DFT results

## CrSiTeS2, atomically thin sheet
DFT (LDA) results
remark: not the ground state; doubtful: it includes the strain energy of another functional's geometry
mixing energy relative to isostructural CrSiTe3 and CrSiS3 sheets: 21.55 meV atom⁻¹

## Cr2Si2Te5S, sheet
DFT (LDA) results
remark: doubtful: it includes the strain energy of another functional's geometry
mixing energy relative to isostructural CrSiTe3 and CrSiS3 sheets: 16.27 meV atom⁻¹

## Cr2Si2TeS5, atomically thin sheet
rSCAN results
remark: not the ground state; doubtful: it includes the strain energy of another functional's geometry
mixing energy relative to isostructural CrSiTe3 and CrSiS3 sheets: 18.05 meV atom⁻¹